Computed values

a-ZrO2/a-Al2O3 stack, Al atom (bonded to 6 O at 1.84 to 2.05 Å; 0.1 Å into the amorphous ZrO2 from the interface) in a stack by PBEsol ΔSCF on HSE06 geometries (remark: atoms' shifts narrowly missed their lab check; one small model of the interface; the frozen core made Al's shifts 12% off in test molecules; includes this model's interface dipole) -> core-level Al 2p binding-energy shift (relative to the mean line inside the amorphous Al2O3) -0.40 eV, initial-state part of the Al 2p shift (relative to the mean line inside the amorphous Al2O3) -0.01 eV, final-state (screening) part of the Al 2p shift (relative to the mean line inside the amorphous Al2O3) -0.39 eV
alpha-Al2O3 in R-3c, Ge on Al's site, charge +1, atom: Al with 6 O at 1.83 to 2.01 Å, 2.7 Å from the defect by PBEsol ΔSCF on r2SCAN geometries (remark: such values missed their lab check, which had only other elements) -> core-level Al 2p binding-energy shift (relative to the perfect crystal) 0.53 eV